Simulation summary

- Bi6MgO16S2 in C2, No. 5, Pb on the Bi site, 4c site (0.15, 0.51, 0.65), most favorable growth conditions for this defect: r2SCAN with HSE06 band edges (remark: further charges may be stable) formation energy with Fermi level at valence band top (charge +1) 0.76 eV, formation energy with Fermi level at valence band top (charge 0) 1.33 eV, formation energy with Fermi level at valence band top (charge -1) 2.29 eV